{"compound": "TaN (tantalum mononitride)", "space_group": "P-6m2, hexagonal", "system": "isostructural with WC, tensile axis [0001], superposed isotropic pressure held at 4 GPa, remaining stresses relaxed, stress and strain with respect to the hydrostatically compressed crystal", "method": "DFT-r2SCAN", "remark": "past the first instability in r2SCAN", "ΔH at tensile strain ε = 17.5% [meV atom⁻¹]": 643.2, "ΔH at tensile strain ε = 20% [meV atom⁻¹]": 809.6, "ΔH at tensile strain ε = 22.5% [meV atom⁻¹]": 987.2, "ΔH at tensile strain ε = 25% [meV atom⁻¹]": 1174.0, "ΔH at tensile strain ε = 27.5% [meV atom⁻¹]": 1367.9, "ΔH at tensile strain ε = 30% [meV atom⁻¹]": 1566.8}
{"compound": "second transition state in the aqueous cleavage of the Si-Cl bond of SiCl3-Cl by acid hydrolysis with H3O⁺", "system": "3 further explicit waters, etchant at 1 mol/L, associative path; at this point: Si-Cl breaks and 2 H transfers", "method": "B3LYP-D4/C-PCM", "Si-Cl bond distance (bond to the leaving group) [angstrom]": 2.306, "magnitude of the imaginary wavenumber [cm^-1]": 377}
{"compound": "non-crystalline Ga-Zn oxide of metal composition Ga:Zn = 1:1", "system": "O atom (bonded to 3 Ga; 2.33 Å from the defect) at interstitial H (charge +1; as a hydroxyl; nearest metals Ga at 2.4 Å, Ga at 2.4 Å, Ga at 2.9 Å, Ga at 3.1 Å and Ga at 3.7 Å)", "method": "DFT-r2SCAN", "remark": "not checked against measurements; a learned potential made the glass; without the cell's charged background, about 0.2 eV higher per unit of positive charge; with the core hole its sign may differ", "initial-state O 1s core-level binding energy shift relative to the O average in the defect-free film [eV]": -0.34, "initial-state O 1s core-level binding energy shift relative to the same atom in the defect-free structure [eV]": 0.10}
{"compound": "Mo (molybdenum)", "space_group": "Im-3m, cubic", "system": "free-standing (111) nanofilm (thickness 0.91 nm), thickness 10 ML, temperature 300 K, current direction [10-1], resolved by atomic-sphere weights", "method": "DFT-r2SCAN", "G_layer/G_total (ballistic, layer 1 from the top) [%]": 12.2, "G_layer/G_total (ballistic, layer 2 from the top) [%]": 10.0, "G_layer/G_total (ballistic, layer 3 from the top) [%]": 13.5, "G_layer/G_total (ballistic, layer 4 from the top) [%]": 6.6, "G_layer/G_total (ballistic, layer 5 from the top) [%]": 7.7}
{"compound": "clean Cu(111)", "system": "reaction Hf(NEtMe)4 → C12H31HfN4* + H* (by C-H scission; Hf(NEtMe)4 = tetrakis(ethylmethylamido)hafnium) at a full inhibitor layer of 3-hexyne (bound by hexyne → C6H9* + ½ H2; 2.7 per nm²), at a gas pressure of 10 Pa, in a 1.48 nm² simulation cell", "method": "transition-state theory on optB88-vdW//r²SCAN+rVV10", "remark": "not checked against measurements; an unconfirmed saddle; the inhibitors move aside, over an unknown barrier; with estimated vibrations", "Ea(from adsorbed state, 250 °C) in the Arrhenius rate law [eV]": 1.47, "log k (base 10, k in s⁻¹) for the surface reaction from the adsorbed state at 250 °C": -1.8, "log10 of the fraction of impinging molecules that react at 250 °C": -13.3}
{"compound": "Hf(NEt2)4 adsorbed on bare β-Mo2N(001)", "system": "coverage 0.69 per nm², intact", "method": "r²SCAN+rVV10", "remark": "the surface is metastable, as it has a lower form", "largest change in C-H bond length on adsorption [angstrom]": 0.025}
{"compound": "perovskite GdScO3", "system": "stress-free, space group Pnma, pseudocubic axes a ≤ b ≤ c", "method": "DFT (LDA)", "remark": "this method missed its lab check", "a [angstrom]": 3.898, "lattice constant b [angstrom]": 3.910, "c [angstrom]": 3.910, "volume per f.u. [Å^3]": 59.50}
{"compound": "α-cristobalite-type SiO2(101) with a surface fluorine concentration of 4.9 × 10¹⁸ atoms m⁻²", "system": "surface F atom (bonded to Si, and to Al of the adsorbate; 0.5 Å below the adsorbate-free surface's top heavy atom) beside intact adsorbed AlMe2Cl, surface coverage 0.61 nm⁻²", "method": "r²SCAN+rVV10", "bond length d(F-Si) [angstrom]": 1.62, "surface–adsorbate F–Al bond length [angstrom]": 2.12}
{"compound": "Ru(CO)3 + CH4 → RuH(CH3)(CO)3 (gas phase, oxidative addition)", "method": "ωB97M-V//ωB97X-D3(BJ)", "remark": "this method missed its lab check on activation energies; part of the path wasn't followed, so the barrier may be higher", "enthalpy of the singlet transition state relative to the separated reactants at 298 K [kJ/mol]": -7.5}
{"compound": "interstitial Cl in a stack of orthorhombic Hf0.5Zr0.5O2 between TiN(111) electrodes with 5.6 more O per nm²", "system": "1.5 Å from the electrode's outer plane at interface 1, 6.3×10¹³ per cm²", "method": "DFT-PBEsol", "remark": "one site in one model; the defect moves or rebonds away from this site", "Bader electrons gained by the electrode from the defect": 0.42, "net atomic charge of Cl from Bader analysis [e]": -0.79}
{"compound": "alpha-aluminium oxide", "space_group": "R-3c, rhombohedral", "system": "Ir incorporated on the Al sublattice, spin state with total moment 2 μB for defect charge -2 and 1 μB for defect charge -3", "method": "DFT-HSE06", "remark": "one charge is never the lowest (negative U); the spin is unsure; such values missed their lab check", "Franck–Condon shift dFC in charge state -2, from the geometry of charge state -3 [eV]": 2.50}
{"compound": "bare m-HfO2(-111) surface", "system": "ordered monolayer of the phosphonic acid C12H27O3P (R-PO(OH)2 → RPO3H* + H*, R = dodecyl, H* on a surface anion), areal density 2.29 nm⁻², 1-molecule supercell", "method": "BEEF-vdW on rev-vdW-DF2 geometries", "remark": "not checked against measurements; protons moved, so the layer isn't quite the equation's product", "monolayer formation energy per molecule from the uncoated substrate and the vapor (negative values favorable) [eV]": -3.69}